Calculated properties

ordered Ta0.5Nb0.5RuCoPt (space group Pmmm, no. 47), SL with (m, n) = (1, 1) by OFR2 -> density of states within about 0.4 eV of the Fermi energy 0.743 states/eV per atom